Within PBEsol, ordered Mg0.2Cd0.8S0.2Se0.8 (space group R3m, #160) is found to have a m_h* (harmonic average over directions) of 0.245 m_0.

Al3Ni2Ru4Ti3 (space group P3m1, #156) was studied in r2SCAN, where its mean atomic volume equals 13.4 Å^3/atom.